ZrTi3CrMn3Fe4 (Pm), (011) surface by r²SCAN -> E_surf 2.47 J m-2
CsRbKAuPb3Sn (P2_1/m, monoclinic), (100) surface by r2SCAN+rVV10 -> E_surf 0.29 J m-2
GdRuO4 (Pc, monoclinic), (011) surface by r²SCAN (remark: may be polar) -> E_surf 1.28 J m-2
CuAuGa2Al2 (P4mm, tetragonal), (001) surface by r²SCAN -> E_surf 1.21 J m-2